Calculated properties

1. NH adsorbed on Rh(100), cell cross-section 1.16 nm^2: optB88-vdW//rev-vdW-DF2 (remark: lies above a mixture of thinner and denser layers in rev-vdW-DF2) adsorbate formation energy averaged over the layer, 8.6 nm⁻², with chemical potentials set by NH₃(g) and H₂(g) 0.02 eV
2. pristine Co(0001), gain peak (mostly the symmetric C-H stretch of CH2 bonded to C and S) in the infrared difference spectrum (after less before, reacting groups only, field normal to the surface, 20 cm-1 line width) of the step EtSH → SEt* + H* (EtSH dissociates at a bond to H), supercell cross-section 0.8 nm²: r²SCAN+rVV10 (remark: not checked against measurements; the product may have lower forms) ΔI_IR gained per cell (equal-height single line) 2.1 km/mol
3. β-ZrF₄(100) with one added ZrF₄ unit, added Zr atom (originally bonded to 6 F) carrying 2 Br (the surface has 2 F fewer), 1.54 nm^2 surface supercell: r²SCAN+rVV10 Bader net atomic charge (NAC) of Zr 2.67 e, total Bader charge on the ligands -1.11 e, Δz of the Zr atom (positive outward) -0.13 Å, shortest Zr–surface bond length 1.98 Å, number of unbroken bonds between the Zr atom and the surface 4
4. α-quartz SiO₂(0001), bare and siloxane-reconstructed, band of the symmetric Hf-N stretch of N bonded to two C and Hf (mixed with the rock of CH3 bonded to C; one mode per cell) at the reacting site after the step Hf(NEtMe)4 → Hf(NEtMe)3* + NEtMe*, supercell cross-section 1.4 nm²: r²SCAN+rVV10 (remark: such values missed their lab check in r2SCAN+rVV10; the product may have lower forms) ν̃_harm 572 1/cm, harmonic vibrational frequency upon H-to-D isotopic substitution 497 1/cm